Cr2Rh3 (I4/mmm)
functional: PET-OMat-S (machine-learned potential)
remark: without LO-TO splitting
ω$_{max}$(Γ): 277 cm^-1

SnCuPdSc (F$\bar{4}$3m), neutral interstitial H ($\mathrm{H_{i}}$), 32-atom supercell
functional: r²SCAN+D3(BJ)
density of states within about 0.4 eV of the Fermi energy: 0.298 states/eV per atom

PbCd2STe2 (P3m1), neutral Pb vacancy, 24-atom cell, from the pure elements
functional: DFT-HSE06
remark: doubtful: it includes the strain energy of another functional's geometry
defect formation enthalpy ΔH$_{f}$: 2.38 eV

Hf6PtSe2 (P-62m), (10-10) surface, 6.4 Å film
functional: DFT-r2SCAN
density of states within about 0.2 eV of the Fermi energy: 0.961 states/eV per atom

Ag$_{3}$Pt (I4/mmm)
functional: MACE-MPA-0 (machine-learned potential)
E$_{f}$: 0.01 eV atom⁻¹

AuLaSTe (R$\bar{3}$m), two-dimensional structure, 1L
functional: optB86b-vdW
density of states within about 0.2 eV of the Fermi energy: 0.036 states/eV per atom

Ti$_{2}$LaNaO$_{6}$ (R3), neutral Ti-on-La antisite (TiLa), 40-atom supercell
functional: DFT-PBEsol
remark: doubtful
net magnetic moment of the simulation cell (spin only): 0.316 μ_B
largest atomic spin magnetic moment: 0.031 μ_B

Ni$_{4}$TiMg (F$\bar{4}$3m)
functional: DFT-r2SCAN
cell length a: 6.671 Å

Bi$_{2}$MgBa$_{2}$ (Cmc2$_{1}$), (100) facet, film thickness 9.9 Å
functional: DFT-r2SCAN
calculated minimum direct energy gap: 0.697 eV

Ca$_{6}$Li$_{2}$NaN$_{3}$Te$_{3}$ (C2/m)
functional: PET-OMAD-S+D3(BJ) (machine-learned potential)
bulk modulus K: 61 GPa

Ta3Mo (P4/nmm), (100) surface, 9.7 Å film
functional: DFT-r2SCAN
electron work function: 3.80 eV

KLiCu2Cl4 (I222), (100) surface, 12.7 Å film
functional: DFT-PBEsol
γ$_{surf}$: 0.35 J/m^2

Sn$_{4}$Ge$_{4}$SSe$_{7}$ (Pm)
functional: DFT-HSE06
calculated width of the largest electronic gap close to E$_{F}$: 1.049 eV
calculated gap between the highest occupied and lowest unoccupied levels: 1.049 eV

ZnPtZr$_{4}$ (C2/m), (100) facet, film thickness 16.3 Å
functional: PET-OMAD-S (machine-learned potential)
γ$_{surf}$: 2.04 J/m^2

Cu$_{3}$Au$_{4}$ (I4/mmm), (100) facet, film thickness 5.8 Å
functional: DFT-HSE06
remark: doubtful
density of states within about 0.2 eV of the Fermi energy: 0.198 states/eV per atom

SnTi$_{2}$ (Pnma)
functional: SG4
density of states within about 0.4 eV of the Fermi energy: 1.030 states/eV per atom

Al$_{3}$GaIn$_{3}$N$_{7}$ (Cm), P at the N position (PN) (site 7 of 7), on 1 of 21 sublattice sites
functional: DD-RSH-CAM
calculated width of the largest electronic gap close to E$_{F}$: 1.832 eV
calculated gap between the highest occupied and lowest unoccupied levels: 1.832 eV

TiHfSe$_{3}$Te (P3m1), I at the Te position (ITe), on 1 of 4 sublattice sites
functional: HSE06+D3(BJ)
density of states within about 0.4 eV of the Fermi energy: 0.327 states/eV per atom

monoclinic GeO$_{2}$, (001) facet, film thickness 4.4 Å
functional: HISS
ionization potential (IP): 8.92 eV

InIr$_{3}$B (R$\bar{3}$m), Mg at the In position (MgIn), on 1 of 7 sublattice sites
functional: DFT-r2SCAN
cell length a: 5.844 Å
unit-cell edge length c: 7.157 Å
average distance from the dopant site to its 12 nearest neighbors: 2.908 Å
volumetric strain based on volume per atom: -0.562 %

TiHfGe$_{2}$O$_{8}$ (Pmmm), S at the O position (SO) (next to 1 Ge and 2 Ti), with 12.5% sulfur
functional: DFT-HSE06
calculated width of the largest electronic gap close to E$_{F}$: 0.706 eV
calculated gap between the highest occupied and lowest unoccupied levels: 0.706 eV

Ga$_{2}$Ti$_{6}$O (Fm$\bar{3}$m), (111) facet, film thickness 18.5 Å
functional: DFT-HSE06
remark: doubtful: it includes the strain energy of another functional's geometry
γ$_{surf}$: 2.55 J/m^2

Na$_{3}$TeH (P6$_{3}$/mmc), P at the Te position (PTe), on 1 of 6 sublattice sites
functional: PET-OMat-S (machine-learned potential)
substitution energy E$_{sub}$: 2.40 eV

Ga$_{2}$MoTi$_{3}$ (P4/mmm), (110) facet, film thickness 11.3 Å
functional: DFT-r2SCAN
electron work function: 4.50 eV